Calculated properties

When a near-interface H-decorated C_Si defect in the polar-face SiO$_2$/4H-SiC stack (distance from interface 1 5.8 Å, within 4H-SiC, (0001) Si-face in contact with SiO$_2$) is calculated with hybrid DFT (HSE06) (remark: one site in one model; the passivant doesn't stay bonded at the defect; this method missed its lab check), the isotropic C-13 hyperfine coupling of the atom with the most spin (charge state 0) is 98.1 MHz.